DFT results

Q: What does optB88-vdW give for Pb2ZrSnO6 (Pmm2, #25) (-1% biaxial strain in the (001) plane)?
A: The harmonic mean of the directional hole effective masses is 0.664 mₑ.

Task: estimate the GGA-PBEsol result for La5YO9 (R3, #146) (remark: doubtful).
Answer: harmonic mean of the directional hole effective masses 1.066 mₑ

Q: What does vdW-DF2 give for Ga2Al2SnO8 (C2/m, #12) (+1% biaxial strain in the (001) plane) (remark: doubtful)?
A: The harmonic mean of the directional hole effective masses is 3.140 mₑ.

Task: estimate the PW91 result for SrCaTi2O6 (Cmcm, #63) (+2% biaxial strain in the (001) plane) (remark: doubtful).
Answer: harmonic mean of the directional hole effective masses 1.873 mₑ

Task: estimate the LDA result for MgSn3O4 (P4mm).
Answer: harmonic mean of the directional hole effective masses 1.060 mₑ

Task: estimate the LDA result for Cd3ZnTe2Se2 (Cmm2) (+1.5% uniaxial strain along [010], other dimensions held).
Answer: harmonic mean of the directional hole effective masses 0.114 mₑ and uniaxial normal stress (compression negative) 1.240 GPa

Q: What does GGA-PBE give for MgAl2SiO6 (P-6m2, #187) (remark: doubtful)?
A: The harmonic mean of the directional hole effective masses is 2.240 mₑ.

Q: What does r²SCAN give for tetragonal K2SnCl6 (P4/mnc, #128) (+1.5% uniaxial strain along [001]) (remark: doubtful)?
A: The harmonic mean of the directional hole effective masses is 2.160 mₑ.

Q: What does LDA give for Na2WO4 (Fd-3m)?
A: The harmonic mean of the directional hole effective masses is 4.245 mₑ.

Q: What does mBJ give for NaCrO2 (C2/m, #12)?
A: The harmonic mean of the directional hole effective masses is 2.916 mₑ and the maximum spin magnetic moment on a single atom is 2.721 Bohr magnetons.

Q: What does GGA-PBEsol give for SrGa2As2 (P2_1/c, #14)?
A: The harmonic mean of the directional hole effective masses is 0.535 mₑ.

Q: What does r²SCAN give for K2SiO3 (Cmc2_1, #36) (remark: doubtful)?
A: The harmonic mean of the directional hole effective masses is 4.913 mₑ.

Q: What does GGA-PBE give for Pb3ZrTi2O9 (P4mm, #99)?
A: The harmonic mean of the directional hole effective masses is 0.622 mₑ, the shear modulus (VRH average) is 31.50 GPa, the Young's modulus (Voigt–Reuss–Hill average) is 80.14 GPa, the elastic tensor component C11 is 174.2 GPa and the elastic tensor component C12 is 76.70 GPa.

Q: What does GGA-PBE give for KHF2 (I4/mcm, #140) (remark: doubtful)?
A: The harmonic mean of the directional hole effective masses is 4.656 mₑ.

Task: estimate the GGA-PBE result for W3MoO12 (Pmm2) (remark: doubtful: the gap is so narrow that the bands may be inverted).
Answer: harmonic mean of the directional hole effective masses 1.611 mₑ

Task: estimate the TPSS result for AlIn2GaN4 (Cm) (+0.75% shear strain between [010] and [100]).
Answer: harmonic mean of the directional hole effective masses 0.244 mₑ

Task: estimate the GGA-PBE result for InScO3 (R3, #146) (remark: doubtful).
Answer: harmonic mean of the directional hole effective masses 1.357 mₑ

Task: estimate the GGA-PBEsol result for Sc2GaAl3N6 (Cm, #8) (-1% uniaxial strain along [100]).
Answer: harmonic mean of the directional hole effective masses 0.609 mₑ, strain-induced change in total energy 0.917 meV atom⁻¹ and uniaxial normal stress (compression negative) -3.010 GPa

Task: estimate the GGA-PBE result for ordered Cd0.25Zn0.75O (Cm, #8) (+2% uniaxial strain along [100], other dimensions held) (remark: doubtful: the gap is so narrow that the bands may be inverted).
Answer: harmonic mean of the directional hole effective masses 0.211 mₑ

Task: estimate the GGA-PBE result for ordered Ge2.5Si0.5N4 (F-43m, #216) (+3% biaxial strain in the (111) plane, other dimensions held) (remark: doubtful).
Answer: harmonic mean of the directional hole effective masses 0.747 mₑ

Q: What does GGA-PBE give for ScSbO4 (Cmmm) (+3.6% shear strain between [001] and [010]) (remark: doubtful: the differences between the cells may be largely numerical noise or rounding)?
A: The harmonic mean of the directional hole effective masses is 1.732 mₑ.

Task: estimate the AM05 result for InSc2AlN4 (P-4m2) (+1.5% biaxial strain in the (001) plane, other dimensions held) (remark: doubtful).
Answer: harmonic mean of the directional hole effective masses 8.226 mₑ

Task: estimate the r²SCAN result for WGe3O8 (C2) (remark: doubtful).
Answer: harmonic mean of the directional hole effective masses 8.422 mₑ

Q: What does r²SCAN give for Ba2O3 (I4_1md, #109) (remark: doubtful)?
A: The harmonic mean of the directional hole effective masses is 1.753 mₑ.

Q: What does GGA-PBEsol give for CsLiTa2O6 (Fm-3m, #225) (remark: doubtful)?
A: The harmonic mean of the directional hole effective masses is 1.506 mₑ.

Q: What does GGA-PBEsol give for Ag3AsO3 (R3c, #161) (+1% biaxial strain in the (0001) plane)?
A: The harmonic mean of the directional hole effective masses is 1.140 mₑ, the strain-induced change in total energy is 0.682 meV atom⁻¹ and the average in-plane stress (tensile positive) is 0.955 GPa.

Task: estimate the GGA-PBE result for TiSi5C6 (P3m1, #156).
Answer: harmonic mean of the directional hole effective masses 0.868 mₑ

Q: What does GLLB-SC give for Ga3AlP3As (Cm, #8) (+3% biaxial strain in the (010) plane)?
A: The harmonic mean of the directional hole effective masses is 0.219 mₑ.

Task: estimate the GGA-PBE result for CoAlO3 (R-3, #148) (remark: doubtful).
Answer: harmonic mean of the directional hole effective masses 4.062 mₑ

Q: What does r²SCAN give for ordered Cd0.5Zn0.5Te (Cm, #8)?
A: The harmonic mean of the directional hole effective masses is 0.259 mₑ.

Task: estimate the GGA-PBE result for Pb3Ti2SnO9 (Cm, #8) (+3% shear strain between [001] and [010]).
Answer: harmonic mean of the directional hole effective masses 0.579 mₑ

Q: What does LDA give for YScIn2N4 (Fmmm, #69)?
A: The harmonic mean of the directional hole effective masses is 0.480 mₑ.